Relaxed structures from a DFT study of Ni(EtCp)2 adsorbed on Ni/Si-terminated NiSi(111) precovered with 7.8 Ni per nm²

They can include metastable forms and reference structures, such as a clean host or a free molecule. Learned potentials proposed many of the starting structures, and made any amorphous part.

A slab (C14H18Ni69Si64), relaxed in rev-vdW-DF2 with the first 68 atoms held:
165
Lattice="12.7812 0 0 -2.3901 12.0786 0 0 0 30" pbc="T T F"
Si 12.391 1.375 6
Si 5.402 4.395 6
Si 11.195 7.415 6
Si 4.207 10.434 6
Ni 7.761 0.351 6.214
Ni 0.773 3.371 6.214
Ni 6.566 6.391 6.214
Ni -0.422 9.41 6.214
Si 2.795 2.331 6.349
Si 8.588 5.351 6.349
Si 1.6 8.37 6.349
Si 7.393 11.39 6.349
Si 8.068 2.721 6.425
Si 1.08 5.741 6.425
Si 6.873 8.76 6.425
Si -0.115 11.78 6.425
Ni 10.09 1.681 6.56
Ni 3.102 4.701 6.56
Ni 8.895 7.721 6.56
Ni 1.907 10.74 6.56
Si 5.46 0.657 6.774
Si 11.253 3.677 6.774
Si 4.265 6.697 6.774
Si 10.058 9.716 6.774
Ni 4.741 2.824 7.511
Ni 10.534 5.844 7.511
Ni 3.546 8.863 7.511
Ni 9.339 11.883 7.511
Ni 1.213 1.257 7.78
Ni 7.007 4.277 7.78
Ni 0.018 7.296 7.78
Ni 5.811 10.316 7.78
Si 7.483 0.404 8.517
Si 0.494 3.424 8.517
Si 6.288 6.443 8.517
Si -0.701 9.463 8.517
Ni 8.646 2.4 8.731
Ni 1.658 5.42 8.731
Ni 7.451 8.439 8.731
Ni 0.463 11.459 8.731
Si 10.668 1.36 8.866
Si 3.16 1.75 8.942
Si 3.68 4.379 8.866
Si 8.953 4.77 8.942
Si 9.473 7.399 8.866
Si 1.965 7.789 8.942
Si 2.485 10.419 8.866
Si 7.758 10.809 8.942
Ni 5.182 0.71 9.077
Ni 10.975 3.73 9.077
Ni 3.987 6.749 9.077
Ni 9.78 9.769 9.077
Si 6.345 2.706 9.291
Si -0.643 5.725 9.291
Si 5.15 8.745 9.291
Si -1.838 11.765 9.291
Ni -0.167 1.853 10.028
Ni 5.627 4.873 10.028
Ni -1.362 7.892 10.028
Ni 4.432 10.912 10.028
Ni 9.087 0.286 10.296
Ni 2.099 3.305 10.296
Ni 7.892 6.325 10.296
Ni 0.903 9.345 10.296
Si 8.368 2.453 11.033
Si 1.38 5.472 11.033
Si 7.173 8.492 11.033
Si 0.185 11.512 11.033
Ni 3.721 1.446 11.298
Ni 9.514 4.467 11.282
Ni 2.526 7.486 11.287
Ni 8.314 10.511 11.31
Si 5.754 0.347 11.412
Si 11.057 0.764 11.424
Si 11.543 3.367 11.416
Si 4.072 3.777 11.423
Si 4.549 6.373 11.404
Si 9.854 6.813 11.439
Si 10.347 9.407 11.411
Si 2.875 9.816 11.413
Ni 6.086 2.733 11.609
Ni -0.906 5.754 11.601
Ni 4.887 8.764 11.588
Ni -2.095 11.8 11.604
Si 1.387 1.772 11.828
Si 7.185 4.778 11.815
Si 0.194 7.804 11.829
Si 5.994 10.826 11.823
Ni 7.675 0.932 12.543
Ni 0.686 3.955 12.547
Ni 6.477 6.977 12.547
Ni -0.499 9.984 12.545
Ni 9.915 2.21 12.673
Ni 2.931 5.221 12.667
Ni 8.711 8.279 12.724
Ni 1.743 11.258 12.664
Ni 5.358 1.059 13.608
Si 3.193 1.555 13.604
Ni 11.159 4.073 13.62
Si 8.987 4.521 13.592
Ni 4.175 7.104 13.591
Si 2.021 7.593 13.592
Ni 3.418 9.473 13.649
Ni 9.966 10.181 13.57
Ni 11.572 0.422 13.663
Ni 4.595 3.422 13.662
Ni 10.388 6.428 13.664
Si 7.789 10.572 13.657
Ni 6.723 4.86 14.035
Si 5.696 8.707 13.964
Ni 5.537 10.899 14.036
Ni 0.952 1.857 14.058
Si 6.863 2.66 14.094
Si -0.121 5.666 14.088
Ni -0.198 7.859 14.071
Si -1.312 11.748 14.083
Si 8.135 6.694 14.273
Si 9.347 0.694 14.379
Si 2.362 3.729 14.395
Si 1.203 9.757 14.4
Si 10.357 8.366 14.774
Si 11.476 2.289 14.919
Si 4.463 5.313 14.87
Si 3.292 11.344 14.903
Ni 9.092 2.816 14.991
Ni 2.096 5.866 14.968
Ni 0.919 11.894 14.961
Ni 7.989 8.813 15.088
Ni -0.86 9.938 15.229
Ni 7.295 0.847 15.261
Ni 0.308 3.878 15.286
Ni 6.09 6.918 15.301
H 9.723 6.178 16.883
C 6.973 9.148 16.899
H 6.717 10.207 16.926
C 5.97 8.086 17.134
H 4.892 8.242 17.113
C 8.251 8.602 17.203
C 6.688 6.836 17.405
H 9.116 9.199 17.492
H 8.161 4.362 17.579
H 6.26 5.846 17.558
C 8.06 7.212 17.671
C 9.199 6.259 17.861
C 8.8 4.861 18.326
H 9.69 4.231 18.465
H 3.645 6.721 18.481
H 9.939 6.706 18.547
H 3.149 8.362 18.968
Ni 6.718 7.825 19.101
H 8.249 4.896 19.279
H 2.093 6.975 19.307
C 3.142 7.303 19.268
H 5.008 9.803 20.229
C 5.664 8.975 20.493
C 3.827 7.098 20.626
C 5.236 7.605 20.707
C 7.062 9.066 20.728
H 7.673 9.963 20.677
H 3.822 6.027 20.881
C 6.385 6.856 21.039
C 7.525 7.731 20.99
H 6.41 5.787 21.238
H 8.556 7.444 21.186
H 3.23 7.605 21.406

A slab (C14H18Ni69Si64), relaxed in rev-vdW-DF2 with the first 68 atoms held:
165
Lattice="12.7812 0 0 -2.3901 12.0786 0 0 0 30" pbc="T T F"
Si 12.391 1.375 6
Si 5.402 4.395 6
Si 11.195 7.415 6
Si 4.207 10.434 6
Ni 7.761 0.351 6.214
Ni 0.773 3.371 6.214
Ni 6.566 6.391 6.214
Ni -0.422 9.41 6.214
Si 2.795 2.331 6.349
Si 8.588 5.351 6.349
Si 1.6 8.37 6.349
Si 7.393 11.39 6.349
Si 8.068 2.721 6.425
Si 1.08 5.741 6.425
Si 6.873 8.76 6.425
Si -0.115 11.78 6.425
Ni 10.09 1.681 6.56
Ni 3.102 4.701 6.56
Ni 8.895 7.721 6.56
Ni 1.907 10.74 6.56
Si 5.46 0.657 6.774
Si 11.253 3.677 6.774
Si 4.265 6.697 6.774
Si 10.058 9.716 6.774
Ni 4.741 2.824 7.511
Ni 10.534 5.844 7.511
Ni 3.546 8.863 7.511
Ni 9.339 11.883 7.511
Ni 1.213 1.257 7.78
Ni 7.007 4.277 7.78
Ni 0.018 7.296 7.78
Ni 5.811 10.316 7.78
Si 7.483 0.404 8.517
Si 0.494 3.424 8.517
Si 6.288 6.443 8.517
Si -0.701 9.463 8.517
Ni 8.646 2.4 8.731
Ni 1.658 5.42 8.731
Ni 7.451 8.439 8.731
Ni 0.463 11.459 8.731
Si 10.668 1.36 8.866
Si 3.16 1.75 8.942
Si 3.68 4.379 8.866
Si 8.953 4.77 8.942
Si 9.473 7.399 8.866
Si 1.965 7.789 8.942
Si 2.485 10.419 8.866
Si 7.758 10.809 8.942
Ni 5.182 0.71 9.077
Ni 10.975 3.73 9.077
Ni 3.987 6.749 9.077
Ni 9.78 9.769 9.077
Si 6.345 2.706 9.291
Si -0.643 5.725 9.291
Si 5.15 8.745 9.291
Si -1.838 11.765 9.291
Ni -0.167 1.853 10.028
Ni 5.627 4.873 10.028
Ni -1.362 7.892 10.028
Ni 4.432 10.912 10.028
Ni 9.087 0.286 10.296
Ni 2.099 3.305 10.296
Ni 7.892 6.325 10.296
Ni 0.903 9.345 10.296
Si 8.368 2.453 11.033
Si 1.38 5.472 11.033
Si 7.173 8.492 11.033
Si 0.185 11.512 11.033
Ni 3.723 1.43 11.34
Ni 9.519 4.462 11.283
Ni 2.514 7.499 11.285
Ni 8.315 10.508 11.299
Si 11.046 0.769 11.409
Si 11.557 3.37 11.406
Si 4.087 3.756 11.412
Si 4.547 6.388 11.38
Si 9.868 6.789 11.418
Si 10.351 9.393 11.397
Si 5.744 0.328 11.479
Si 2.831 9.856 11.464
Ni 6.096 2.709 11.601
Ni -0.9 5.749 11.6
Ni 4.872 8.787 11.584
Ni -2.12 11.785 11.564
Si 1.408 1.762 11.807
Si 7.185 4.77 11.824
Si 0.176 7.808 11.847
Si 5.978 10.834 11.831
Ni 7.697 0.933 12.549
Ni 0.698 3.962 12.535
Ni 6.479 6.952 12.517
Ni 2.953 5.207 12.639
Ni -0.516 9.996 12.575
Ni 9.929 2.226 12.667
Ni 8.722 8.225 12.656
Ni 1.679 11.293 12.832
Ni 4.138 7.154 13.529
Ni 9.925 10.143 13.541
Ni 11.594 0.443 13.634
Ni 4.617 3.359 13.641
Ni 11.164 4.113 13.591
Si 9.008 4.596 13.587
Si 1.988 7.648 13.582
Si 7.787 10.657 13.609
Ni 5.435 0.99 13.734
Si 3.229 1.447 13.71
Ni 10.407 6.482 13.667
Ni 3.412 9.529 13.661
Si 5.706 8.735 13.936
Si -1.316 11.749 13.873
Ni 0.937 1.857 13.99
Si 6.895 2.639 14.092
Ni 6.776 4.838 14.058
Si -0.133 5.739 14.061
Ni -0.236 7.959 14.117
Ni 5.57 10.936 14.083
Si 2.389 3.697 14.332
Si 9.384 0.74 14.404
Si 8.177 6.742 14.41
Si 1.241 9.747 14.595
Si 4.505 5.322 14.741
Si 11.485 2.323 14.881
Ni 2.103 5.852 14.886
Si 10.284 8.391 14.861
Ni 7.899 8.891 14.934
Ni 9.106 2.875 14.973
Si 3.424 11.309 15.122
Ni 0.333 3.904 15.194
Ni 6.083 6.93 15.159
Ni -0.927 10.071 15.306
Ni 1.097 11.933 15.294
Ni 7.383 0.896 15.353
H 4.617 8.545 16.135
H 1.724 1.647 16.49
H 4.421 2.677 16.512
H 10.36 11.721 16.644
C 2.008 0.621 16.722
H 2.425 7.088 16.706
C -1.344 11.578 16.745
Ni 2.234 10.003 16.807
C 3.931 8.737 16.954
C 2.779 7.958 17.269
C -0.707 10.471 17.346
C 3.187 0.242 17.384
H -0.196 7.439 17.426
C 4.183 2.596 17.583
H 3.199 3.061 17.748
H -1.22 9.634 17.819
C 0.658 10.901 17.751
H 5.218 0.722 17.885
C 4.208 1.141 18.034
C 4.103 9.738 17.965
H 4.9 10.476 18.002
H 4.931 3.186 18.132
H 0.724 6.074 18.081
C 0.156 6.974 18.36
C 2.191 8.489 18.437
H 0.897 10.677 18.794
H -0.723 6.648 18.934
C 3.027 9.606 18.855
H 4.022 1.09 19.126
C 1.009 7.945 19.176
H 0.389 8.777 19.553
H 2.831 10.246 19.714
H 1.384 7.439 20.086

A slab (C14H18Ni69Si64), relaxed in rev-vdW-DF2 with the first 68 atoms held:
165
Lattice="12.7812 0 0 -2.3901 12.0786 0 0 0 30" pbc="T T F"
Si 12.391 1.375 6
Si 5.402 4.395 6
Si 11.195 7.415 6
Si 4.207 10.434 6
Ni 7.761 0.351 6.214
Ni 0.773 3.371 6.214
Ni 6.566 6.391 6.214
Ni -0.422 9.41 6.214
Si 2.795 2.331 6.349
Si 8.588 5.351 6.349
Si 1.6 8.37 6.349
Si 7.393 11.39 6.349
Si 8.068 2.721 6.425
Si 1.08 5.741 6.425
Si 6.873 8.76 6.425
Si -0.115 11.78 6.425
Ni 10.09 1.681 6.56
Ni 3.102 4.701 6.56
Ni 8.895 7.721 6.56
Ni 1.907 10.74 6.56
Si 5.46 0.657 6.774
Si 11.253 3.677 6.774
Si 4.265 6.697 6.774
Si 10.058 9.716 6.774
Ni 4.741 2.824 7.511
Ni 10.534 5.844 7.511
Ni 3.546 8.863 7.511
Ni 9.339 11.883 7.511
Ni 1.213 1.257 7.78
Ni 7.007 4.277 7.78
Ni 0.018 7.296 7.78
Ni 5.811 10.316 7.78
Si 7.483 0.404 8.517
Si 0.494 3.424 8.517
Si 6.288 6.443 8.517
Si -0.701 9.463 8.517
Ni 8.646 2.4 8.731
Ni 1.658 5.42 8.731
Ni 7.451 8.439 8.731
Ni 0.463 11.459 8.731
Si 10.668 1.36 8.866
Si 3.16 1.75 8.942
Si 3.68 4.379 8.866
Si 8.953 4.77 8.942
Si 9.473 7.399 8.866
Si 1.965 7.789 8.942
Si 2.485 10.419 8.866
Si 7.758 10.809 8.942
Ni 5.182 0.71 9.077
Ni 10.975 3.73 9.077
Ni 3.987 6.749 9.077
Ni 9.78 9.769 9.077
Si 6.345 2.706 9.291
Si -0.643 5.725 9.291
Si 5.15 8.745 9.291
Si -1.838 11.765 9.291
Ni -0.167 1.853 10.028
Ni 5.627 4.873 10.028
Ni -1.362 7.892 10.028
Ni 4.432 10.912 10.028
Ni 9.087 0.286 10.296
Ni 2.099 3.305 10.296
Ni 7.892 6.325 10.296
Ni 0.903 9.345 10.296
Si 8.368 2.453 11.033
Si 1.38 5.472 11.033
Si 7.173 8.492 11.033
Si 0.185 11.512 11.033
Ni 3.716 1.451 11.304
Ni 9.516 4.464 11.291
Ni 2.525 7.484 11.281
Ni 8.316 10.506 11.285
Si 5.749 0.346 11.419
Si 11.053 0.761 11.413
Si 11.552 3.368 11.416
Si 4.071 3.781 11.423
Si 4.558 6.385 11.416
Si 9.867 6.794 11.422
Si 10.344 9.396 11.405
Si 2.871 9.829 11.431
Ni 6.089 2.736 11.605
Ni -0.899 5.75 11.608
Ni 4.888 8.773 11.602
Ni -2.106 11.787 11.587
Si 1.388 1.773 11.829
Si 7.181 4.789 11.829
Si 0.189 7.804 11.829
Si 5.985 10.825 11.828
Ni 7.681 0.929 12.548
Ni 6.484 6.973 12.548
Ni -0.512 9.998 12.548
Ni 0.694 3.955 12.551
Ni 9.924 2.21 12.666
Ni 2.933 5.227 12.674
Ni 8.729 8.242 12.665
Ni 1.723 11.297 12.691
Ni 11.594 0.429 13.646
Ni 5.367 1.097 13.606
Si 3.194 1.508 13.635
Ni 11.162 4.082 13.613
Si 8.998 4.579 13.597
Ni 4.176 7.103 13.613
Si 2.007 7.55 13.586
Ni 9.957 10.14 13.585
Si 7.804 10.625 13.591
Ni 4.592 3.432 13.66
Ni 10.402 6.449 13.664
Ni 3.407 9.462 13.664
Si -1.305 11.741 13.96
Ni 0.958 1.847 14.058
Si 6.875 2.679 14.079
Ni 6.76 4.869 14.061
Si -0.121 5.69 14.097
Ni -0.246 7.899 14.067
Si 5.679 8.697 14.085
Ni 5.583 10.893 14.069
Si 1.166 9.728 14.278
Si 9.377 0.713 14.4
Si 2.376 3.712 14.396
Si 8.168 6.748 14.396
Si 10.285 8.353 14.848
Si 3.352 11.372 14.835
Si 11.485 2.294 14.911
Si 4.497 5.311 14.897
Ni 9.103 2.847 14.967
Ni 2.106 5.845 14.982
Ni 7.908 8.889 14.958
Ni 0.976 11.816 15.065
Ni 7.319 0.878 15.252
Ni 0.317 3.879 15.267
Ni 6.11 6.902 15.27
Ni -0.883 9.999 15.306
C -0.908 11.157 16.989
H -1.821 11.758 16.966
C 0.441 11.757 17.015
H 2.934 0.762 17.178
H 1.624 7.894 17.174
C -0.813 9.833 17.586
H -1.644 9.143 17.722
C 1.247 10.813 17.805
H -0.574 6.958 17.884
C 0.567 9.557 17.934
H 2.315 10.941 17.988
C 1.189 8.211 18.146
H 0.791 1.761 18.287
C 0.219 7.134 18.627
H 12.012 2.464 18.753
H 0.743 6.18 18.774
H 2.043 8.311 18.837
C 0.132 1.968 19.143
H 11.949 0.027 19.238
Ni -0.128 10.775 19.321
H -0.255 7.421 19.578
H 0.649 2.684 19.799
C 12.545 0.688 19.892
H 2.663 1.335 20.314
C -1.457 11.995 20.433
C 2.27 0.361 20.593
H 11.876 0.939 20.736
H 10.382 10.004 20.921
C -1.509 10.631 20.925
C 0.649 11.357 21.16
C -0.232 10.262 21.416
H 1.712 11.389 21.386
H 0.044 9.303 21.844

A slab (C14H18Ni69Si64), relaxed in rev-vdW-DF2 with the first 68 atoms held:
165
Lattice="12.7812 0 0 -2.3901 12.0786 0 0 0 30" pbc="T T F"
Si 12.391 1.375 6
Si 5.402 4.395 6
Si 11.195 7.415 6
Si 4.207 10.434 6
Ni 7.761 0.351 6.214
Ni 0.773 3.371 6.214
Ni 6.566 6.391 6.214
Ni -0.422 9.41 6.214
Si 2.795 2.331 6.349
Si 8.588 5.351 6.349
Si 1.6 8.37 6.349
Si 7.393 11.39 6.349
Si 8.068 2.721 6.425
Si 1.08 5.741 6.425
Si 6.873 8.76 6.425
Si -0.115 11.78 6.425
Ni 10.09 1.681 6.56
Ni 3.102 4.701 6.56
Ni 8.895 7.721 6.56
Ni 1.907 10.74 6.56
Si 5.46 0.657 6.774
Si 11.253 3.677 6.774
Si 4.265 6.697 6.774
Si 10.058 9.716 6.774
Ni 4.741 2.824 7.511
Ni 10.534 5.844 7.511
Ni 3.546 8.863 7.511
Ni 9.339 11.883 7.511
Ni 1.213 1.257 7.78
Ni 7.007 4.277 7.78
Ni 0.018 7.296 7.78
Ni 5.811 10.316 7.78
Si 7.483 0.404 8.517
Si 0.494 3.424 8.517
Si 6.288 6.443 8.517
Si -0.701 9.463 8.517
Ni 8.646 2.4 8.731
Ni 1.658 5.42 8.731
Ni 7.451 8.439 8.731
Ni 0.463 11.459 8.731
Si 10.668 1.36 8.866
Si 3.16 1.75 8.942
Si 3.68 4.379 8.866
Si 8.953 4.77 8.942
Si 9.473 7.399 8.866
Si 1.965 7.789 8.942
Si 2.485 10.419 8.866
Si 7.758 10.809 8.942
Ni 5.182 0.71 9.077
Ni 10.975 3.73 9.077
Ni 3.987 6.749 9.077
Ni 9.78 9.769 9.077
Si 6.345 2.706 9.291
Si -0.643 5.725 9.291
Si 5.15 8.745 9.291
Si -1.838 11.765 9.291
Ni -0.167 1.853 10.028
Ni 5.627 4.873 10.028
Ni -1.362 7.892 10.028
Ni 4.432 10.912 10.028
Ni 9.087 0.286 10.296
Ni 2.099 3.305 10.296
Ni 7.892 6.325 10.296
Ni 0.903 9.345 10.296
Si 8.368 2.453 11.033
Si 1.38 5.472 11.033
Si 7.173 8.492 11.033
Si 0.185 11.512 11.033
Ni 3.722 1.445 11.293
Ni 9.512 4.466 11.284
Ni 2.522 7.487 11.287
Ni 8.315 10.509 11.3
Si 5.759 0.349 11.415
Si 11.059 0.762 11.423
Si 11.546 3.368 11.414
Si 4.073 3.775 11.424
Si 4.551 6.374 11.407
Si 9.858 6.809 11.433
Si 10.345 9.402 11.42
Si 2.868 9.822 11.412
Ni 6.088 2.732 11.607
Ni -0.905 5.755 11.602
Ni 4.88 8.764 11.582
Ni -2.096 11.795 11.604
Si 1.387 1.77 11.831
Si 7.176 4.785 11.836
Si 0.19 7.807 11.83
Si 5.984 10.832 11.822
Ni 0.691 3.955 12.549
Ni 6.48 6.971 12.544
Ni -0.504 9.99 12.548
Ni 7.681 0.938 12.55
Ni 9.923 2.21 12.672
Ni 2.933 5.223 12.666
Ni 8.71 8.27 12.698
Ni 1.741 11.271 12.666
Ni 5.366 1.069 13.61
Si 3.206 1.568 13.599
Ni 11.162 4.09 13.61
Si 8.996 4.55 13.589
Ni 4.163 7.117 13.585
Si 2.008 7.607 13.596
Ni 3.41 9.488 13.642
Ni 9.963 10.158 13.602
Si 7.793 10.586 13.623
Ni 11.584 0.419 13.661
Ni 4.611 3.443 13.669
Ni 10.397 6.448 13.666
Si 5.689 8.721 13.921
Ni 5.554 10.909 14.047
Ni 0.969 1.852 14.065
Si 6.863 2.678 14.094
Ni 6.75 4.891 14.085
Si -0.112 5.683 14.083
Ni -0.215 7.879 14.07
Si -1.31 11.739 14.079
Si 8.162 6.721 14.33
Si 9.363 0.7 14.395
Si 2.377 3.735 14.401
Si 1.189 9.774 14.399
Si 10.32 8.356 14.839
Si 11.485 2.299 14.893
Si 4.502 5.343 14.871
Si 3.3 11.355 14.903
Ni 9.089 2.833 14.973
Ni 2.119 5.873 14.965
Ni 7.934 8.831 15.049
Ni 0.914 11.909 14.965
Ni 7.302 0.86 15.258
Ni 0.316 3.888 15.27
Ni 6.101 7.005 15.31
Ni -0.871 9.937 15.253
H 5.003 8.875 16.669
C 5.928 8.325 16.866
H 7.252 10.115 16.935
C 7.232 9.016 16.957
H 9.601 10.55 17.392
C 5.999 7.144 17.717
H 10.073 8.119 17.721
H 5.207 6.408 17.847
H 1.77 9.254 17.823
H 3.158 8.149 17.869
C 7.984 8.302 18
H 3.828 10.613 18.091
C 7.307 7.078 18.308
C 9.383 8.636 18.418
C 9.702 10.131 18.405
C 2.581 8.875 18.463
H 10.736 10.31 18.733
H 7.729 6.228 18.842
C 3.454 10.031 18.954
H 9.027 10.689 19.073
Ni 6.299 8.5 19.242
H 2.119 8.331 19.3
H 9.576 8.203 19.413
H 2.823 10.736 19.526
H 6.058 11.323 19.488
C 4.617 9.642 19.82
C 5.815 10.391 19.994
C 4.72 8.476 20.677
H 3.972 7.691 20.76
C 6.656 9.683 20.921
H 7.646 9.995 21.247
C 5.95 8.525 21.377
H 6.319 7.787 22.084
